* RuMgLaBaO6 (F-43m): Meep, on r2SCAN with the gap of HSE06 wire-grid extinction ratio at 365 nm 4.6 dB, wire-grid transmittance at 365 nm 83 %
* double perovskite MnNiBi2O6 (P21/c): Meep, on r2SCAN with the gap of HSE06 wire-grid extinction ratio at 365 nm 18.3 dB, wire-grid transmittance at 365 nm 72 %
* CdCu2GeTe3S (Cm): Meep, on r2SCAN+rVV10 with the gap of HSE06 wire-grid extinction ratio at 365 nm 19.3 dB, wire-grid transmittance at 365 nm 71 %
* gamma-Ti3O5: Meep, on r2SCAN+U with the gap of HSE06 wire-grid extinction ratio at 365 nm 2.3 dB, wire-grid transmittance at 365 nm 88 %
* In3CuMg4 (P4/mmm): Meep, on r2SCAN wire-grid extinction ratio at 365 nm 25.7 dB, wire-grid transmittance at 365 nm 81 %
* HgPm6Se4 (Cmcm): Meep, on r2SCAN wire-grid extinction ratio at 365 nm 11.4 dB, wire-grid transmittance at 365 nm 61 %
* HgNiTm4 (F-43m): Meep, on r2SCAN wire-grid extinction ratio at 365 nm 22.0 dB, wire-grid transmittance at 365 nm 66 %
* ZrHfCN (R3m): Meep, on r2SCAN wire-grid extinction ratio at 365 nm 16.0 dB, wire-grid transmittance at 365 nm 71 %
* La4Pt3Te (P63/mmc): Meep, on r2SCAN+rVV10 wire-grid extinction ratio at 365 nm 36.6 dB, wire-grid transmittance at 365 nm 63 %
* GdLiSb2 (P4/nmm): Meep, on r2SCAN wire-grid extinction ratio at 365 nm 27.9 dB, wire-grid transmittance at 365 nm 65 %
* bcc Fe (Im-3m): Meep, on r2SCAN+rVV10 wire-grid extinction ratio at 365 nm 38.0 dB, wire-grid transmittance at 365 nm 64 %
* TlEr3S (Pnma): Meep, on r2SCAN wire-grid extinction ratio at 365 nm 17.2 dB, wire-grid transmittance at 365 nm 65 %
* Y2CoRu3Si4 (P-4m2): Meep, on r2SCAN wire-grid extinction ratio at 365 nm 21.4 dB, wire-grid transmittance at 365 nm 66 %
* Cd2Au4Ca (I4/mmm): Meep, on r2SCAN wire-grid extinction ratio at 365 nm 17.0 dB, wire-grid transmittance at 365 nm 61 %
* Nb3ZnSe6 (P6322): Meep, on r2SCAN wire-grid extinction ratio at 365 nm 18.4 dB, wire-grid transmittance at 365 nm 71 %
* hexagonal VSi2, gap: HSE06, wavelength: 365, period: 100, width: 30, height: 150: an index that was given by hand (remark: with an index that was given by hand) wire-grid extinction ratio at 365 nm 30.4 dB, wire-grid transmittance at 365 nm 67 %, film's refractive index n at 365 nm 2.29, film's extinction coefficient k at 365 nm 3.04